When Cs2RbWO3F3 in R3 is calculated with PBEsol (remark: doubtful: the cells may differ in a second way, such as a distortion that only some of them made, so their differences needn't come from the stated change), the mean clamped-ion dielectric constant is 2.728.
When Na2InPS4 in I-42m is calculated with LDA, the mean clamped-ion dielectric constant is 5.537, the long-wavelength index of refraction (isotropic average) is 2.353 and the optical birefringence (extraordinary minus ordinary) is 0.185.
We ran r2SCAN on Cs2SICl3Br2 in Fmm2 and found that its mean clamped-ion dielectric constant is 3.958 and its long-wavelength index of refraction (isotropic average) is 1.989.
We ran PBEsol on CsIrTe2 in R-3m (+1.5% axial strain in the [0001] direction) (remark: doubtful) and found that its mean clamped-ion dielectric constant is 13.29 and its long-wavelength index of refraction (isotropic average) is 3.645.
When 3C-silicon carbide in F-43m (+1.5% [110]/[001] shear strain) is calculated with LDA, the mean clamped-ion dielectric constant is 6.968 and the long-wavelength index of refraction (isotropic average) is 2.640. Experiment gives unstrained SiC (3C, F-43m) an electronic permittivity of 6.52 (300 K). Experiment gives unstrained SiC (β (zincblende), F-43m) a refractive index of 2.64.
When CsK3Au2As2 in Pm is calculated with r2SCAN (remark: doubtful), the mean clamped-ion dielectric constant is 6.343 and the long-wavelength index of refraction (isotropic average) is 2.519.
We ran r2SCAN on Cs2AuAs in Cmcm (-0.75% biaxial strain in the (001) plane) (remark: doubtful) and found that its mean clamped-ion dielectric constant is 6.360 and its long-wavelength index of refraction (isotropic average) is 2.522.
We ran PBEsol on ZnY4Se7 in Cm (remark: doubtful) and found that its mean clamped-ion dielectric constant is 9.567 and its long-wavelength index of refraction (isotropic average) is 3.093.
We ran PBEsol on Rb3K3Te2F2 in Fmmm and found that its mean clamped-ion dielectric constant is 3.777 and its long-wavelength index of refraction (isotropic average) is 1.943.
When stannite-type copper zinc silicon sulfide is calculated with PBEsol (remark: doubtful), the mean clamped-ion dielectric constant is 7.815 and the long-wavelength index of refraction (isotropic average) is 2.796.
We ran r2SCAN on ordered In0.25Ga0.75N in Pmm2 (remark: doubtful) and found that its mean clamped-ion dielectric constant is 6.154 and its long-wavelength index of refraction (isotropic average) is 2.481.
We ran PBEsol on Ba3Br5Cl in Amm2 and found that its mean clamped-ion dielectric constant is 3.800 and its long-wavelength index of refraction (isotropic average) is 1.950.